First-principles data

Within r²SCAN, the (001) surface of LiO2 (#61) (film thickness 3.7 Å) is found to have an ionization energy of 6.50 eV.
A (001) thin film of GeO2 (ca. 10 Å thick, outermost oxygen exchanged for tellurium) was studied in HSE, where its ionization energy equals 6.07 eV.
Within HSE, the (100) surface of Lu2TlF7 (#65) (film thickness 3.4 Å) is found to have an ionization energy of 9.70 eV.
Within HSE12+SOC, a (100) thin film of Na2Tl3Br5 (~13 Å thick, indexed on the ordered crystal's axes, outermost Tl replaced by Cs) is found to have an ionization energy of 5.31 eV.
The (11-20) surface of CdSnS2 (#186) (film thickness 10.2 Å) was studied in GGA-PBEsol, where its ionization energy equals 5.29 eV.
Within GGA-PBEsol, the (100) surface of Ba2CaB2S6 (#12) (film thickness 5.0 Å) is found to have an ionization energy of 4.21 eV.
Within HSE12, an atomically thin sheet of YFeF6 is found to have an ionization energy of 11.08 eV.
The (001) surface of SrP2 (#14) (film thickness 8.9 Å) was studied in LDA (remark: doubtful: the cells may differ in a second way, such as a distortion that only some of them made, so their differences needn't come from the stated change), where its ionization energy equals 3.79 eV.
The (001) surface of SC16 GaAs (film thickness 6.9 Å) was studied in GGA-PBEsol, where its ionization energy equals 5.25 eV. As measured, GaAs (F-43m) has an ionisation energy of 5.68 eV ((001) face, 4x6 reconstruction, work function plus Fermi level position).
Within LDA, the (001) surface of PbO2 (#62) (film thickness 5.6 Å) is found to have an ionization energy of 7.48 eV.
The (10-10) surface of Cs2ScCoBr6 (#164) (film thickness 6.6 Å) was studied in GGA-PBEsol, where its ionization energy equals 3.27 eV.
Within HISS, an atomically thin sheet of MnC2O6 (#148) (1L) is found to have an ionization energy of 9.81 eV.
The (100) surface of Sr2TeH2 (#139) (film thickness 12.3 Å) was studied in GGA-PBEsol, where its ionization energy equals 2.29 eV.
The (11-20) surface of CdIn4Sb4S (#160) (film thickness 9.1 Å) was studied in r²SCAN, where its ionization energy equals 4.96 eV.
Within r²SCAN+D3(BJ)-ATM, the (100) surface of CdSnO3 (Pnma) (5.6 Å film) is found to have an ionization energy of 6.45 eV.
The (110) surface of LaY4As5 (#12) (film thickness 7.8 Å) was studied in r²SCAN, where its ionization energy equals 4.12 eV.